r2SCAN ΔSCF on r2SCAN+rVV10 geometries predicts that a surface Hf atom (bonded to 6 O, and to N of the adsorbate; 1.6 Å below the adsorbate-free surface's top heavy atom) beside intact adsorbed (3-aminopropyl)triethoxysilane on hydroxylated m-HfO$_2$(-111) slab with 2.3 singly coordinated and 2.3 bridge-bonded OH groups per nm² of surface (coverage 0.76 per nm²) (remark: its lab check passed, but had no case like this; partly dissociated, with a bond stretched by over 18%; its calibration, in a metal, may not carry over; a bond of the surface opens; less sure for a transition metal in a compound) has a Hf 4f7/2 core ionization energy (relative to the vacuum level of the surface with no adsorbate, calibrated using one experimental peak) of 21.41 eV.